Calculated properties

a fit to the RPA's screening (on r2SCAN's bands) gives Ca7Cd4Sb4Te5 (R-3m) a range-separation parameter μ of 1.17 Å⁻¹.

a fit to the RPA's screening (on r2SCAN's bands) gives K3Bi7O9Se3 (P63) a range-separation parameter μ of 1.11 Å⁻¹.

a fit to the RPA's screening (on r2SCAN's bands) gives zincblende CdTe (F-43m) a range-separation parameter μ of 1.13 Å⁻¹.

a fit to the RPA's screening (on r2SCAN's bands) predicts that Ac4O5S (P-3m1) has a range-separation parameter μ of 1.38 Å⁻¹.

a fit to the RPA's screening (on r2SCAN's bands) predicts that Ac2MgHfTe6 (P21/c) has a range-separation parameter μ of 1.20 Å⁻¹.

a fit to the RPA's screening (on r2SCAN's bands) predicts that zircon ThGeO4 has a range-separation parameter μ of 1.38 Å⁻¹.

a fit to the RPA's screening (on r2SCAN's bands) predicts that Cs2AuF (Pnma) has a range-separation parameter μ of 1.17 Å⁻¹.

a fit to the RPA's screening (on r2SCAN's bands) gives Mg2Hg8SeS9 (P-4m2) a range-separation parameter μ of 1.18 Å⁻¹.

a fit to the RPA's screening (on r2SCAN's bands) predicts that AgScInO3(OH) (P21/m) has a range-separation parameter μ of 1.37 Å⁻¹.

a fit to the RPA's screening (on r2SCAN's bands) gives GeSeS (Pc) a range-separation parameter μ of 1.19 Å⁻¹.

a fit to the RPA's screening (on r2SCAN's bands) gives LiCdAl3As4 (P-43m) a range-separation parameter μ of 1.17 Å⁻¹.

a fit to the RPA's screening (on r2SCAN's bands) predicts that As2O5 (C2/c) has a range-separation parameter μ of 1.43 Å⁻¹.

a fit to the RPA's screening (on r2SCAN's bands) gives K2Si2H7 (R3) a range-separation parameter μ of 1.13 Å⁻¹.

a fit to the RPA's screening (on r2SCAN's bands) predicts that Mg3SeS2 (Immm) has a range-separation parameter μ of 1.27 Å⁻¹.

a fit to the RPA's screening (on r2SCAN's bands) predicts that Cd2I3 (P-3m1) has a range-separation parameter μ of 1.17 Å⁻¹.

a fit to the RPA's screening (on r2SCAN's bands) gives SrIn2S4 (Fddd) a range-separation parameter μ of 1.23 Å⁻¹.

a fit to the RPA's screening (on r2SCAN's bands) gives BaSrHfSnO6 (F-43m) a range-separation parameter μ of 1.44 Å⁻¹.

a fit to the RPA's screening (on r2SCAN's bands) predicts that YSiTe3 (R-3) has a range-separation parameter μ of 1.17 Å⁻¹.

a fit to the RPA's screening (on r2SCAN's bands) predicts that ZB InAs has a range-separation parameter μ of 1.17 Å⁻¹.

a fit to the RPA's screening (on r2SCAN's bands) gives Bi(HSeO3)(SeO3) (Cc) a range-separation parameter μ of 1.30 Å⁻¹.

a fit to the RPA's screening (on r2SCAN's bands) gives CuBS2 (Pna21) a range-separation parameter μ of 1.38 Å⁻¹.

a fit to the RPA's screening (on r2SCAN's bands) predicts that Zn9O8F2 (P-4m2) has a range-separation parameter μ of 1.36 Å⁻¹.

a fit to the RPA's screening (on r2SCAN's bands) gives Ba2AuBi (Fm-3m) a range-separation parameter μ of 1.15 Å⁻¹.

a fit to the RPA's screening (on r2SCAN's bands) predicts that BiAl(BO3)2 (C2) has a range-separation parameter μ of 1.36 Å⁻¹.